Simulation summary

diamond cubic Si (Fd-3m), interstitial Ca, charge +1, spin 1/2, about C3v symmetry, nucleus: Si with 4 Si at 2.34 to 2.49 Å and 1 Ca at 2.81 Å, 2.81 Å from the atom with the most spin, mean of 3 alike by r2SCAN on HSE06 geometries (remark: probably depends on the cell's size) -> net unpaired spin inside the atomic Voronoi polyhedron 0.022 electrons